Within r2SCAN, tetragonal Mg₂Pd₃PtCu₂ (space group I-4m2) is found to have a ΔH_f of -0.5 eV atom⁻¹.

Within r2SCAN, tetragonal NbMn₄Al₈ (space group I4/mmm) is found to have a ΔH_f of -0.2 eV atom⁻¹.

Within r2SCAN+rVV10, orthorhombic LiAg₂VO₄ (space group Pmn2₁) is found to have a ΔH_f of -1.7 eV atom⁻¹.

Within LDA, monoclinic LiPb₂O₂Cl (space group Cm) is found to have a ΔH_f of -1.5 eV atom⁻¹.